Calculations on the reaction CH2CHCCHCHCHC* → CHCHCCHCHCHC* + H* on Rh(111) with harmonic transition-state theory on r2SCAN+rVV10//rev-vdW-DF2 (remark: the same calculation in rev-vdW-DF2 missed its lab check on barriers; the slab's lower magnetic state isn't used) yield a log10 of the forward rate constant in s⁻¹ at 200 °C of 10.0, a log10 of the forward rate constant in s⁻¹ at 300 °C of 10.5, a log10 of the forward rate constant in s⁻¹ at 400 °C of 10.9 and a lg(k_rev/s⁻¹) at 300 °C, site-normalised, unit coverages of 7.7. Calculations on Co(CH3N(CH2)CH2CH2N(CH3)CH3)* dissociating to Co* + CH3N(CH2)CH2CH2N(CH3)CH3* on CoSi(100) terminated by both Co and Si with harmonic transition-state theory on RPBE//rev-vdW-DF2 (remark: DFT didn't follow the whole path) yield a log10 of the forward rate constant in s⁻¹ at 200 °C of -9.1, a log10 of the forward rate constant in s⁻¹ at 300 °C of -5.3, a log10 of the forward rate constant in s⁻¹ at 400 °C of -2.6 and a lg(k_rev/s⁻¹) at 300 °C, site-normalised, unit coverages of 2.2. Calculations on loss of one H atom from adsorbed CH3CHCH2 to the surface, forming CH3CCH2* and H*, on Al-terminated RuAl(100) with harmonic transition-state theory on rev-vdW-DF2 (remark: this method missed its lab check on barriers) yield a log10 of the forward rate constant in s⁻¹ at 200 °C of 3.1, a log10 of the forward rate constant in s⁻¹ at 300 °C of 4.7, a log10 of the forward rate constant in s⁻¹ at 400 °C of 5.9, a lg(k_rev/s⁻¹) at 300 °C, site-normalised, unit coverages of 7.2 and a log10 of the fraction of gas-phase collisions with the surface that lead to reaction at 300 °C of -5.1. With harmonic transition-state theory on optB88-vdW//rev-vdW-DF2, we obtain for loss of one H atom from adsorbed Ta(C2H5)Br4 to the surface, forming Ta(C2H4)Br4* and H*, on Al-terminated Al3Ta(110) (remark: the same calculation in rev-vdW-DF2 missed its lab check on barriers; the barrier may be too low, as DFT didn't follow the whole path) a log10 of the forward rate constant in s⁻¹ at 200 °C of 7.6, a log10 of the forward rate constant in s⁻¹ at 300 °C of 8.5, a log10 of the forward rate constant in s⁻¹ at 400 °C of 9.1 and a lg(k_rev/s⁻¹) at 300 °C, site-normalised, unit coverages of 10.8. Calculations on the reaction SiIN(C(CH3)(NCH3))(CH3)* → Me-amd* + SiI* on Si-terminated NiSi2(111) (Me-amd: N,N'-dimethylacetamidinate) with harmonic transition-state theory on r2SCAN+rVV10//rev-vdW-DF2 (remark: the same calculation in rev-vdW-DF2 missed its lab check on barriers; a lower path, on which other bonds change too, may exist) yield a log10 of the forward rate constant in s⁻¹ at 200 °C of 2.8, a log10 of the forward rate constant in s⁻¹ at 300 °C of 4.6, a log10 of the forward rate constant in s⁻¹ at 400 °C of 5.9 and a lg(k_rev/s⁻¹) at 300 °C, site-normalised, unit coverages of 4.8. Calculations on the reaction NH3* → NH2* + H* on Ru(0001) precovered with 1.9 (EtCp) per nm² (1.59 nm² cell) with harmonic transition-state theory on optB88-vdW//rev-vdW-DF2 (remark: the same calculation in rev-vdW-DF2 missed its lab check on clean surfaces' barriers) yield a log10 of the forward rate constant in s⁻¹ at 200 °C of 3.1, a log10 of the forward rate constant in s⁻¹ at 300 °C of 4.9, a log10 of the forward rate constant in s⁻¹ at 400 °C of 6.1, a lg(k_rev/s⁻¹) at 300 °C, site-normalised, unit coverages of 1.9 and a log₁₀ of the reaction probability per gas-surface collision at 300 °C, without blocking by the layer of -4.6. With harmonic transition-state theory on rev-vdW-DF2, we obtain for the dissociation of adsorbed MoO2NBr into adsorbed MoO2N and Br on Mo/N-terminated β-Mo2N(001) (remark: this method missed its lab check on barriers) a log10 of the forward rate constant in s⁻¹ at 200 °C of 12.3, a log10 of the forward rate constant in s⁻¹ at 300 °C of 12.4, a log10 of the forward rate constant in s⁻¹ at 400 °C of 12.4 and a lg(k_rev/s⁻¹) at 300 °C, site-normalised, unit coverages of 8.4. With harmonic transition-state theory on optB88-vdW//rev-vdW-DF2, we obtain for scission of CHOH* into HCO* and H* on the (011) face of PtSi terminated by Si (axes b < a < c) (remark: the same calculation in rev-vdW-DF2 missed its lab check on barriers) a log10 of the forward rate constant in s⁻¹ at 200 °C of 9.8, a log10 of the forward rate constant in s⁻¹ at 300 °C of 10.3, a log10 of the forward rate constant in s⁻¹ at 400 °C of 10.7 and a lg(k_rev/s⁻¹) at 300 °C, site-normalised, unit coverages of 4.1.